DFT results

At the r²SCAN level, a Zn atom (bonded to 4 O; 3.34 Å from the defect) at an O vacancy holding one H (charge -1; as H on metal; the missing O was bonded to 1 In, 2 Ga and 1 Zn; nearest metals Ga at 2.0 Å, Zn at 2.0 Å, Ga at 2.2 Å, In at 2.4 Å and Zn at 3.3 Å) in a-InGaZnO4 (remark: such values missed their lab check; a learned potential made the glass; it may ionize in a larger cell; metals trap two of the electrons, and in HSE06 such forms are almost never as stable as charge +1) shows a ⁶⁷Zn NMR quadrupolar coupling parameter C_Q of -21.9 MHz and an electric field gradient asymmetry parameter of 0.68.
At the r²SCAN level, a Zn atom (bonded to 4 O at 1.94 to 2.13 Å) in amorphous In-Ga-Zn-O (In:Ga:Zn = 1:1:4) (defect-free, quenched sample 1) (remark: such values missed their lab check; a learned potential made the glass) shows a ⁶⁷Zn NMR quadrupolar coupling parameter C_Q of 17.9 MHz and an electric field gradient asymmetry parameter of 0.38.
At the LAK on r²SCAN geometries level, a Zn atom (bonded to 4 O and 1 H; to 4 O without the defect; 1.81 Å from the defect) at interstitial H (charge -1; as H on metal; nearest metals Ga at 1.7 Å, Zn at 1.8 Å, Zn at 2.7 Å, Ga at 3.0 Å and Ga at 3.1 Å) in amorphous In-Ga-Zn oxide (In:Ga:Zn = 2:2:1) (remark: such values missed their lab check; a learned potential made the glass; usually not the lowest form at this charge) shows a ⁶⁷Zn NMR quadrupolar coupling parameter C_Q of 10.8 MHz.
At the r²SCAN level, a Zn atom (bonded to 4 O at 1.96 to 2.15 Å) in amorphous In-Ga-Zn oxide (In:Ga:Zn = 1:1:2) (defect-free, quenched sample 2) (remark: such values missed their lab check; a learned potential made the glass) shows a ⁶⁷Zn NMR quadrupolar coupling parameter C_Q of 18.8 MHz and an electric field gradient asymmetry parameter of 0.69.